Simulation summary

[HSEsol] Ni2CuGa in #123, +6.75% shear deformation between [110] and [001]: lowest optical phonon frequency at Γ (imaginary shown as negative) = 151.6 1/cm
[PET-MAD-S 1.6 (machine-learned potential)] Mg3Cd3SeTe5 in #156: lowest optical phonon frequency at Γ (imaginary shown as negative) = 16.40 1/cm, average lattice thermal conductivity at 300 K = 4.209 W m⁻¹ K⁻¹, κL perpendicular to c at 300 K = 4.662 W m⁻¹ K⁻¹, c-axis lattice thermal conductivity at 300 K = 3.305 W m⁻¹ K⁻¹, isotopically pure lattice thermal conductivity κ_pure at 300 K, averaged over x, y and z = 4.314 W m⁻¹ K⁻¹
[SOGGA] TiTaMoAl in #216: lowest optical phonon frequency at Γ (imaginary shown as negative) = 163.4 1/cm
[PET-OMat-S (machine-learned potential)] ScInAlN3 in #156: lowest optical phonon frequency at Γ (imaginary shown as negative) = 124.8 1/cm
[HSE06 hybrid DFT] In3GaP3As in #38, under biaxial strain of +2% in the (001) plane: lowest optical phonon frequency at Γ (imaginary shown as negative) = 56.15 1/cm
[HSE06+D3] BCl in P42/nmc, at 0.5 GPa: lowest optical phonon frequency at Γ (imaginary shown as negative) = 38.72 1/cm
[r2SCAN meta-GGA] HfOs4Pt in F-43m: lowest optical phonon frequency at Γ (imaginary shown as negative) = -53.68 1/cm
[WC] ordered Cd0.75Zn0.25O in #215, under biaxial strain of -0.5% in the (110) plane: lowest optical phonon frequency at Γ (imaginary shown as negative) = 64.29 1/cm
[r2SCAN meta-GGA] KNa2ZnH5 in #71, under biaxial strain of -1.5% in the (001) plane: lowest optical phonon frequency at Γ (imaginary shown as negative) = 83.52 1/cm, relative permittivity εr (electronic contribution, averaged over directions) = 3.836, direction-averaged n(0) = 1.958
[EAM (force field)] TiNiCo5 in #123 (remark: doubtful: it relaxed to a cell whose proportions differ from the given one's by over 8%): lowest optical phonon frequency at Γ (imaginary shown as negative) = 112.2 1/cm
[DFT (PBEsol)] GaAlB2N4 in #38, under biaxial strain of -2.25% in the (001) plane: lowest optical phonon frequency at Γ (imaginary shown as negative) = 190.4 1/cm
[r2SCAN meta-GGA] HfZr2O6 in P-31m: lowest optical phonon frequency at Γ (imaginary shown as negative) = 43.40 1/cm, relative permittivity εr (electronic contribution, averaged over directions) = 4.698, direction-averaged n(0) = 2.167, optical anisotropy Δn (ne − no) = -0.175
[SevenNet-l3i5 (machine-learned potential)] NaGaSn in #194 (remark: doubtful: it relaxed to a cell whose proportions differ from the given one's by over 8%): lowest optical phonon frequency at Γ (imaginary shown as negative) = -47.72 1/cm
[HSE06 hybrid DFT] HfTa4 in C2/m: lowest optical phonon frequency at Γ (imaginary shown as negative) = -33.81 1/cm
[r2SCAN meta-GGA] AlB4N5 in #160, under biaxial strain of +1% in the (0001) plane: lowest optical phonon frequency at Γ (imaginary shown as negative) = 184.7 1/cm, average lattice thermal conductivity at 300 K = 160.7 W m⁻¹ K⁻¹, κL perpendicular to c at 300 K = 205.9 W m⁻¹ K⁻¹, isotopically pure lattice thermal conductivity κ_pure at 300 K, averaged over x, y and z = 191.5 W m⁻¹ K⁻¹
[r2SCAN meta-GGA] SrMg2P2O8 in R-3: lowest optical phonon frequency at Γ (imaginary shown as negative) = 84.89 1/cm, relative permittivity εr (electronic contribution, averaged over directions) = 2.734, direction-averaged n(0) = 1.653, optical anisotropy Δn (ne − no) = -0.002